Calculated properties

compound, symmetry, system, method, defect formation energy at the valence band maximum (q = +2) [eV], defect formation energy at the valence band maximum (q = +1) [eV], defect formation energy at the valence band maximum (q = 0) [eV], defect formation energy at the valence band maximum (q = -1) [eV], defect formation energy at the valence band maximum (q = -2) [eV]
AgAlSiSe4, I-4, "vanadium on the Al site, growth conditions giving the lowest defect formation energy", r2SCAN+rVV10 with HSE06 band edges, 0.37, 0.19, 0.73, 2.60, 5.91